DFT results

GaPTe2 (No. 166) by r2SCAN => density of states within about 0.2 eV of the Fermi level 0.239 states/eV per atom, mean Fermi velocity 5.807 10⁵ m/s
LaSi2Al2 (No. 139) by r2SCAN => resistivity at 300 K 31.6 μΩ cm
In3GaPSb3 (No. 160), P = 1 GPa by r2SCAN => density of states within about 0.2 eV of the Fermi level 0.029 states/eV per atom
Ba-Pt-Al compound BaPtAl3 (No. 107) by MACE-MPA-0 (machine-learned potential) => lowest optical phonon at the zone centre (negative if imaginary) 81.00 cm⁻¹